Compound	Space group	System	Method	Result
Cu2InGaO4	P2/m	-3% uniaxial strain along [100]	r²SCAN	calculated band gap 1.05 eV
L12 PtAu3	Pm-3m	-	PET-OMAD-S (machine-learned potential)	G_Hill 27.72 GPa; E_VRH 79.26 GPa; elastic tensor component C11 211.3 GPa; elastic tensor component C12 175.4 GPa; elastic tensor component C44 37.15 GPa; ν_VRH 0.429
Sn₂SSe	C2/m, no. 12	-	GGA-PBEsol	mean distance between the tin site and the 6 closest atoms 2.920 Å
SbBAs₂	P3̄m1, no. 164	-	rev-vdW-DF2	mass density 5.981 g/cm³; mean NN distance 2.321 Å; unit-cell edge length a 3.593 Å; unit-cell edge length c 14.03 Å; mean distance between the arsenic site and the 3 closest atoms 2.436 Å